First-principles data

Task: estimate the r2SCAN result for Co4Ni4PtAl (Cmmm).
Answer: V/N 11 Å^3/atom

Q: What does r2SCAN+rVV10 give for ordered CuAl5Te0.25S7.75 (R3m, no. 160)?
A: The density is 3.20 g/cm3, the energy above the lowest-energy combination of other phases is 14 meV/atom and the E_coh is 4.54 eV atom⁻¹.